DFT results

crystal, space group, case, method, remark, result
a-InGaO (In:Ga = 1:5), -, "Ga atom (with a share of the trapped electrons; neighbours O at 1.95, 1.97 and 2.00 Å; H at 1.77 Å; nearest metal Ga at 2.52 Å; 1.34 Å from the defect) at an O vacancy holding one H (charge -1; as H on metal; the missing O was bonded to 1 In and 2 Ga; nearest metals Ga at 1.3 Å, Ga at 2.0 Å, In at 2.2 Å, Ga at 3.5 Å and Ga at 3.6 Å)", LAK ΔSCF on r²SCAN geometries, "not checked against measurements; a learned potential made the glass; metals trap two of the electrons, and in HSE06 such forms are almost never as stable as charge +1; without the cell's charged background, about 0.2 eV higher per unit of positive charge", Ga 2p core-level binding energy shift relative to the Ga average in the defect-free film -0.80 eV
beta-Ga2O3, C2/m, "N on O's site next to Ti on Ga's site, charge 0, on the O site with 3 Ga at 1.84 to 1.94 Å and the Ga site with 6 O at 1.94 to 2.07 Å, atom: Ga with 1 N at 1.85 Å and 3 O at 1.85 to 1.88 Å, 1.9 Å from the defect", r²SCAN ΔSCF, "such values missed their lab check, which had only other elements", Ga 2p XPS chemical shift vs. the equivalent site in the defect-free crystal -0.39 eV; Ga 2p core-level shift with respect to the site-averaged pristine bulk value -0.35 eV; Ga 2p initial-state CLS vs. the equivalent site in defect-free bulk -0.19 eV; final-state relaxation contribution to the Ga 2p BE shift from the perfect-lattice value at the same site -0.20 eV
a-GaZnO (Ga:Zn = 2:1), -, "Ga atom (neighbours O at 1.86, 1.90 and 1.90 Å; H at 1.55 Å; nearest metal Ga at 2.77 Å; 1.55 Å from the defect) at interstitial H (charge -1; as H on metal; nearest metals Ga at 1.5 Å, Zn at 2.4 Å, Ga at 2.5 Å, Ga at 2.9 Å and Ga at 3.3 Å)", r²SCAN ΔSCF, "not checked against measurements; a learned potential made the glass; usually not the lowest form at this charge; without the cell's charged background, about 0.2 eV higher per unit of positive charge", Ga 2p core-level binding energy shift relative to the Ga average in the defect-free film -0.07 eV